First-principles data

When B_Si + H near the SiO$_2$/Si(001) interface (model 2) (Si side of interface 1, d = 8.0 Å) is calculated with TASK (remark: one site in one model; shallow levels aren't counted), the q for all E$_F$ within the Si band gap is 0.00 e. We ran HISS on O interstitial near the interfaces of HfO$_2$ on SiO$_2$ on Si(001) (2.0 Å into the amorphous SiO2 from interface 2, the first interface of SiO2 with HfO2, bonded to 1 Hf + 1 Si at charge -2) (remark: one site in one model; shallow levels aren't counted) and found that its q for all E$_F$ within the Si band gap is -2 e.